Computed values

gas-phase insertion Ru(CH3)Cp(CO)2 + SiCl2 → Ru(SiCl2CH3)Cp(CO)2
functional: PW6B95-D3(BJ)//ωB97X-D3(BJ)
remark: the same calculation in ωB97M-V missed its lab check on transition metals' reaction enthalpies
reaction enthalpy at 298 K: -303.6 kJ/mol